DFT results

Q: What does transition-state theory on HSE06-D3(BJ)//r2SCAN+rVV10 give for the reaction O-[C8H11O2Si]* + HfCp(NMe2)3 → O-Hf(C5H5)(NMe2)2* + [C8H11O2Si]NMe2 (HfCp(NMe2)3 = (cyclopentadienyl)tris(dimethylamido)hafnium) at a full inhibitor layer of trimethoxy(phenyl)silane (bound by SiPh(OMe)3 + H* → SiC8H11O2* + CH4O; 2.1 per nm²) on a-SiO2 (4.1 OH/nm²) (cell footprint 1.45 nm², gas pressure set to 10 Pa) (remark: not checked against measurements; one patch of a glass that a learned potential made; the slab has a lower form; with estimated vibrations)?
A: The log10[k(250 °C)/s⁻¹] for the adsorbed precursor state reacting is -18.0.

Task: estimate the transition-state theory on rev-vdW-DF2//r2SCAN+rVV10 result for the reaction N-H* + MoO2Cl2 → N-MoO2Cl* + HCl at a full inhibitor layer of CF3C2H4SH (bound by CF3C2H4SH + NH2* → C3H4SF3* + NH3; 3.4 per nm²) on amorphous Si3N4 with 4.3 NH2 and 4.3 NH per nm² (1.16 nm² cell, gas at 10 Pa) (remark: not checked against measurements; an unconfirmed saddle; its edge-sharing tetrahedra may be unusually reactive; one patch of a glass that a learned potential made; the slab has a lower form; with estimated vibrations).
Answer: log10[k(400 °C)/s⁻¹] for the adsorbed precursor state reacting 1.4